DFT results

Calculations on LiPaZrS4 (space group Imma, no. 74) with r²SCAN yield a Drude plasma frequency of 1.42 eV, an rms band velocity at the Fermi level of 2.03 ×10⁵ m/s, a ρ_0λ product of 53.3 ×10⁻¹⁶ Ω m², a lowest Drude plasma frequency of 1.00 eV, a plasma frequency along the direction where it is highest of 2.00 eV and a resistivity scaling figure of merit ρλ for the best axis of 29.3 ×10⁻¹⁶ Ω m².

Calculations on Y6NiRu5 (space group Cmmm, no. 65) with r²SCAN yield a main component V_zz of the EFG tensor at Ni of 0.63 ×10²¹ V/m², a (V_xx − V_yy)/V_zz at the Ni site of 0.49, a Ni quadrupolar coupling magnitude of 2.46 MHz and a highest-frequency Ni NQR line of 1.28 MHz.

With r2SCAN+rVV10, we obtain for Ba2GaAlTe5 (space group Cmc21) an energy offset between the first and second valence bands of 0.02 eV.

With r²SCAN, we obtain for LaZnGaAl2 (space group I-4m2, no. 119) a lanthanum 5d occupation number per atom of 2.3, a La 5d-band center vs. E_F (occupied states) of -2.49 eV, a lanthanum 4f occupation number per atom of 0.2, a La 4f-band center vs. E_F (occupied states) of -1.51 eV, a zinc 3d occupation number per atom of 9.9 and a Zn 3d-band center vs. E_F (occupied states) of -7.83 eV.

With r2SCAN+rVV10, we obtain for Ca5PoSe4 (space group I4/m, no. 87) a m_n* parallel to the (001) plane of 0.42 m_e and an electron m* (∥ c) of 0.35 m_e.

Calculations on Cr5B2P (space group I4/mcm) with r²SCAN yield a chromium 3d occupation number per atom of 5.2, a Cr 3d-band center vs. E_F (occupied states) of -2.63 eV, a boron 2p occupation number per atom of 2.6, a B 2p-band center vs. E_F (occupied states) of -4.60 eV, a phosphorus 3p occupation number per atom of 3.5 and a P 3p-band center vs. E_F (occupied states) of -5.58 eV.

With HSE, we obtain for C12H13F3N2O5 (space group P1, no. 1) a calculated minimum direct band gap of 3.23 eV and a calculated fundamental gap including spin–orbit effects of 3.23 eV.

With r2SCAN+rVV10, we obtain for Ba7AsS5 (space group Cmcm) a shortest Ba–S bond length of 3.11 Å and a shortest Ba–As bond length of 3.31 Å.